{"compound": "CF3CHO adsorbed on the Ir (111) facet", "method": "optB88-vdW//rev-vdW-DF2", "remark": "the same calculation in rev-vdW-DF2 missed its lab check", "ΔE_ads (negative for stable adsorption) [eV]": -1.15, "energy of formation from H2O(g), CH4(g), HF(g) and H2(g) [eV]": 3.53}
{"compound": "an adlayer of MoCp on Si-terminated hexagonal MoSi2(10-11)", "system": "1.78 nm² cell", "method": "RPBE//rev-vdW-DF2", "remark": "not checked against measurements; the surface itself rearranges; at best metastable in rev-vdW-DF2; may be far too high, as forms that rebuild the surface were set aside", "E_f per adsorbate at 5.6 nm⁻² (average, referenced to Mo(s), CH4(g) and H2(g)) [eV]": 7.66}
{"compound": "substrate-free film comprising 5 (111) cation planes of the cubic HfO2 crystal (P-43m)", "system": "adsorbates: none, symmetry: constrained", "method": "one-shot HSE06 on r²SCAN+rVV10 orbitals and geometries", "remark": "not checked against measurements; keeps its phase only while its symmetry is held; the k-mesh can miss a band edge", "E_vac − E_CBM(bulk) at the surface with the higher vacuum level [eV]": 2.34, "EA (bulk band edge, lower-vacuum-level surface) [eV]": 2.29}
{"compound": "rutile (001) TiO2/SiO2 SL", "system": "repeated bilayer of 3 and 1 cation planes, free of stress, Amm2, ideal rutile basis ordered so that a ≤ b", "method": "DFT-LDA", "remark": "the same calculation in PBEsol on the r2SCAN+rVV10 structure missed its lab check", "electronic dielectric constant along a": 6.21, "high-frequency relative permittivity ε∞ in the b direction": 6.21, "optical-frequency dielectric constant for E ∥ c": 7.46}
{"compound": "amorphous InGaZnO4", "system": "O atom (bonded to 1 In and 3 Zn; 3.41 Å from the defect) at an O vacancy holding two H (charge +2; as one H on metal and a hydroxyl; the missing O was bonded to 2 In, 1 Ga and 1 Zn; nearest metals In at 2.0 Å, Zn at 2.1 Å, Ga at 2.3 Å, In at 2.8 Å and Zn at 3.2 Å)", "method": "r2SCAN meta-GGA", "remark": "not checked against measurements; a learned potential made the glass; without the cell's charged background, about 0.2 eV higher per unit of positive charge; with the core hole its sign may differ", "initial-state oxygen 1s core-electron binding energy minus its mean value in the film without defects [eV]": 0.36, "initial-state O 1s core-level binding energy shift relative to the same atom in the defect-free structure [eV]": 0.25}
{"compound": "gas-phase dissociative ionization e⁻ + BH(OMe) → BH + OCH3⁺ (rearranged) + 2 e⁻", "method": "CCSD(T)//ωB97X-D3(BJ)", "remark": "not checked against measurements", "reaction threshold energy from thermochemistry at 0 K [eV]": 12.13}
{"compound": "bare Cu(100)", "system": "ordered monolayer of the thiol C11H24OS (R-SH → RS* + ½ H2, R = 11-hydroxyundecyl), 3.94 molecules per nm², 1 per cell", "method": "rev-vdW-DF2", "remark": "this kind of calculation missed its lab check; without the metal adatoms that real thiolates bind; such changes were mostly too negative", "work function change upon coating [eV]": -1.56}
{"compound": "amorphous Al2O3 with 7.2 OH per 100 Å² of surface", "system": "reaction Ru(tmm)(CO)3 → Ru(tmm)(CO)2* + CO (Ru(tmm)(CO)3 = tricarbonyl(trimethylenemethane)ruthenium) at a full inhibitor layer of acetic acid (bound by AcOH + OH* → C2H3O2* + H2O; 5.4 per nm²), surface cell area 1.11 nm², p = 10 Pa", "method": "transition-state theory on ωB97M-V//r²SCAN+rVV10", "remark": "not checked against measurements; a higher saddle may lie on the way; a surface atom is drawn up, over an unknown barrier; an unconfirmed saddle; one patch of a glass that a learned potential made; the reference layer relaxed to a lower form; the slab has a lower form; with estimated vibrations", "log10 of the rate constant from the adsorbed state in s⁻¹ at 250 °C": -14.0}
{"compound": "W in place of Zr at the 180° domain wall on (010) in polar orthorhombic (Pca21) ZrO2", "system": "with the tetragonal pattern reversed and the polar layers in register, which is locally Pbca, charge +2, defect at (0, 0, 0) of the non-polar parent's cell, one defect per 54 Å² of wall, wall moving with oxygen crossing the cation plane", "method": "LDA on r²SCAN+rVV10 geometries", "remark": "not checked against measurements", "Eb of the pristine domain wall (same wall area) [eV]": 0.690}
{"compound": "In-doped wurtzite AlN with In on 8.33% of cation sites", "system": "(0001) film, -1% epitaxial strain, one Al44In4N48 SQS supercell", "method": "r2SCAN meta-GGA", "remark": "not checked against measurements", "ε11^S (static, ⊥ c)": 7.93, "c-axis static dielectric constant, strain-clamped": 9.32}
{"compound": "diamond cubic silicon", "system": "point defect La_Si", "method": "HSE06 hybrid DFT", "remark": "not checked against measurements", "maximum stable charge state [e]": 1, "minimum stable charge state [e]": -1}
{"compound": "tetragonal Pt2LaGe2", "system": "structure optimized with r2SCAN", "method": "PBEsol + Boltzmann transport with a constant relaxation time", "remark": "the same calculation in r2SCAN missed its lab check on Hall coefficients for a constant mean free path; so anisotropic that a polycrystal's value can lie far from the mean", "ordinary Hall coefficient for B ∥ a and ωcτ ≪ 1 at 295 K (RH < 0 for electrons) [×10⁻¹⁰ m³/C]": 3.31, "295 K low-field ordinary Hall coefficient (B along c, electrons negative, holes positive) [×10⁻¹⁰ m³/C]": -0.903, "directionally averaged low-field Hall coefficient R0 at T = 295 K [×10⁻¹⁰ m³/C]": 1.91}
{"compound": "the reaction CH3C(C)CHC(C)CH3* + O* → CH3C(C)CHC(C)CH2* + OH* on Ru(0001)", "method": "harmonic transition-state theory on optB88-vdW//rev-vdW-DF2", "remark": "the same calculation in rev-vdW-DF2 missed its lab check on barriers; the barrier may be too low, as DFT didn't follow the whole path", "log10 of the site-normalized forward rate constant in s⁻¹ at unit coverages, 200 °C": -3.0, "log10 of the site-normalized forward rate constant in s⁻¹ at unit coverages, 300 °C": -0.2, "log10 of the site-normalized forward rate constant in s⁻¹ at unit coverages, 400 °C": 1.8, "log10 of the reverse rate constant in s⁻¹ at 300 °C, per site at unit coverages": 7.5}
{"compound": "AlN(0001), with three F for every four top Al atoms", "method": "r²SCAN+rVV10", "remark": "the slab has an unscreened polarization field; this level lies at the slab's back; a thin slab's edges, which may be those of its other face", "conduction-band minimum (CBM) referenced to vacuum [eV]": -4.87}
{"compound": "alpha-Ga2O3", "space_group": "R-3c", "system": "Ta on Ga's site", "method": "DD-RSH-CAM", "remark": "a further charge may be stable", "maximum stable charge state [e]": 2, "minimum stable charge state [e]": 0.00}
{"compound": "clean c-TaN(100) substrate, distorted, after Co(CO)3(NO) adsorption", "system": "undissociated, 0.65 molecules/nm²", "method": "rev-vdW-DF2", "remark": "distant slab atoms move, so it may depend on the cell's size; the thin slab distorts; the surface is metastable, as it has a lower form", "length of the shortest adsorbate-to-surface N-Ta bond [Å]": 1.94}
{"compound": "gas-phase reaction [BeBr2]2 → 2 BeBr2", "method": "PBE0-D3(BJ)", "remark": "not checked against measurements", "298 K dissociation enthalpy [kJ mol⁻¹]": 110.1, "ΔS of reaction at T = 298 K and p = 1 bar [J/(mol K)]": 145}
{"compound": "a-HfO2/a-InGaZnO4 interface with a nearby oxygen vacancy", "system": "site with 2 Ga and 1 Hf neighbors in amorphous InGaZnO4, 0.9 Å away from interface 2, electron chemical potential at the a-InGaZnO4 VBM, with respect to O2 molecules", "method": "HISS", "remark": "one site in one model; not checked against measurements", "formation energy (q = 0) [eV]": 5.01}
{"compound": "adsorbate-free Ag(111) surface", "system": "ordered monolayer of the thiol C4H10S (R-SH → RS* + ½ H2, R = butyl), packing density 4.63 molecules/nm², 1 per supercell", "method": "rev-vdW-DF2", "remark": "not checked against measurements", "substrate workfunction (WF) before SAM deposition [eV]": 4.77}
{"compound": "Cl-terminated Ge(110)", "system": "reaction P(SiH3)3(g) + Cl* → P(SiH3)2* + SiH3Cl(g) (exchange with a surface group; the two bonds swap partners) at a surface Ge atom, 1.36 nm² supercell", "method": "transition-state theory on HSE06-D3(BJ)//r²SCAN+rVV10", "remark": "not checked against measurements; includes the strain of a crowded layer", "lg(r/s⁻¹) per free surface site, gas → TS, 1 Torr, 300 °C": -17.8, "lg(r/s⁻¹) per free surface site, gas → TS, 1 Torr, 400 °C": -15.3, "lg(r/s⁻¹) per free surface site, gas → TS, 1 Torr, 500 °C": -13.4, "log10(k/s⁻¹) from the adsorbed state at 300 °C": -10.5, "log10(k/s⁻¹) from the adsorbed state at 400 °C": -7.5, "log10(k/s⁻¹) from the adsorbed state at 500 °C": -5.3}
{"compound": "GaMe3 adsorbed on bare α-quartz SiO2(0001), closed by siloxane bridges", "system": "coverage 0.70 per nm², intact", "method": "r²SCAN+rVV10", "shortest adsorbate-surface Ga(ads)···O(surf) contact (non-bonded) [Å]": 2.67}
{"compound": "bare W(110)", "system": "reaction C5HF6O2* + H2O → Hhfac + OH* at a full inhibitor layer of hexafluoroacetylacetone (enol) (bound by Hhfac → C5HO2F6* + ½ H2; 2.0 per nm²), 1.48 nm² cell, gas at 10 Pa", "method": "transition-state theory on optB88-vdW//r²SCAN+rVV10", "remark": "r2SCAN+rVV10 missed its lab check on layers' densities and losses", "log₁₀ of the net reaction rate per surface site (s⁻¹) at 150 °C, side reactions ignored": -24.3, "log₁₀ of the net reaction rate per surface site (s⁻¹) at 250 °C, side reactions ignored": -18.0, "log₁₀ of the net reaction rate per surface site (s⁻¹) at 350 °C, side reactions ignored": -13.8, "log₁₀ of the net reaction rate per surface site (s⁻¹) at 450 °C, side reactions ignored": -10.8}
{"compound": "amorphous oxide of In and Ga in the atomic ratio 1:2", "system": "Ga atom (neighbours O at 1.77, 1.78 and 1.82 Å; nearest metal Ga at 3.20 Å; 2.11 Å from the defect) at an O vacancy (charge +2; the missing O was bonded to 2 In and 1 Ga; nearest metals Ga at 2.1 Å, In at 2.4 Å, In at 2.7 Å, Ga at 3.0 Å and Ga at 3.4 Å)", "method": "LAK on r²SCAN geometries", "remark": "such values missed their lab check; a learned potential made the glass", "⁷¹Ga NMR quadrupolar coupling parameter C_Q [MHz]": 61.0, "asymmetry parameter η of the electric field gradient tensor": 0.09}
{"compound": "gas-phase reaction HfCp2Cl2 + HOSiH2OSiH2OH → Hf(OSiH2OSiH2OH)CpCl2 + CpH", "system": "path: direct proton transfer from the second OH; second reactant: a molecular model of a pair of neighbouring silanols; surface modeled: silica", "method": "PBE0-D3(BJ)//ωB97X-D3(BJ)", "remark": "not checked against measurements; part of the path wasn't followed, so the barrier may be higher; a far lower saddle may exist", "enthalpy of the singlet transition state for step 1 of 2 relative to the separated reactants at 298 K [kJ mol⁻¹]": 23.9}